| compound | symmetry | case | method | remark | p contribution to the site's PAW-sphere spin magnetisation [electrons] |
|---|---|---|---|---|---|
| α-quartz silica | P3_221, No. 154 | Sn substituting for Si adjacent to Sn substituting for Si (SnSi–SnSi), charge -1, spin 1/2, about C1 symmetry, nucleus: O with 1 Si at 1.60 Å and 1 Sn at 1.97 Å, 3.86 Å from the atom with the most spin | HSE06 | a lower, rearranged state exists | 0.071 |